Simulation summary

Formula & Space group & Case & Functional & Isotropic ¹³C hyperfine coupling constant [MHz] & Dipolar part of the ¹³C hyperfine interaction, (A∥ − A$_{iso}$)/2 [MHz] & Atomic spin population (Voronoi partitioning) [electrons] \\
\hline
4H-silicon carbide & P6$_{3}$mc, no. 186 & C-vacancy pair ($\mathrm{C_{Si}}$–$\mathrm{V_{Si}}$), 4H polytype, charge -2, spin 1, on the hexagonal site of Si and the quasi-cubic site of Si, about C1 symmetry, nucleus: C with 3 Si at 1.82 to 1.83 Å, 3.42 Å from the atom with the most spin & PBEsol on HSE06 geometries & 38.9 & 20.4 & 0.473 \\